Computed values

## bare (-111) surface of monoclinic HfO₂, C atom (bonded to 3 H and C; one of 6 alike) of intact adsorbed SiH2(NHtBu)2, coverage 0.76 per nm²
r2SCAN ΔSCF on r2SCAN+rVV10 geometries results
remark: its lab check passed, but had no case like this; at best metastable, as a reacted form is lower
core-level C 1s binding energy (from the vacuum level of the adsorbate-free surface, calibrated to one measured line): 289.94 eV